Within r²SCAN, Na2Cu5S5 (P3m1) (element: Cu) is found to have a Cu EFG Vzz of 10.49 10²¹ V/m², a copper quadrupole asymmetry parameter of 0.00, a CQ(⁶³Cu) of 55.80 MHz and a zero-field ⁶³Cu NQR line frequency of 27.90 MHz.